{"compound": "gaseous W(OMe)4⁻", "system": "doublet, anion of: tetramethoxotungsten", "method": "r2SCAN-D4//ωB97X-D3(BJ)", "electronic energy of the quartet relative to the doublet [eV]": 0.37}
{"compound": "gaseous RuOF4⁻", "system": "doublet, anion of: tetrafluorooxoruthenium", "method": "r2SCAN-D4//ωB97X-D3(BJ)", "remark": "a ground state's spin is unsure", "electronic energy of the quartet relative to the doublet [eV]": -0.13}